DFT results

formula; case; method; DOS near E_F (about ±0.4 eV) [states/eV per atom]; spin polarisation of the electronic states near the Fermi level [%]; highest spin moment of any atom [Bohr magnetons]
Cu3Au-type InPt3; Fe_In, 1/8 substitution; HISS; 0.319; -21.19; 3.928